film of Al(100) [Fm3̄m] on Ca₃Ti₂O₇(100) [Cmc2₁] / r²SCAN+rVV10 with HSE06 band edges (remark: this method failed a lab check: a barrier's change between two metals on one substrate) / electron Schottky barrier: 0.203 eV / hole Schottky barrier: 3.83 eV
4H-SiC with an amorphous ErScO₃ overlayer / r²SCAN with hybrid band edges (remark: a learned potential made the glass; 4f levels left out) / hole tunneling barrier: 2.49 eV